Formula  Theory  Remark  Formation energy when neutral (from bcc V, bcc W and α-S) [eV]
V_W substitution paired with a neighbouring S vacancy in unsupported monolayer 2H-WS2  rev-vdW-DF2  not checked against measurements  2.96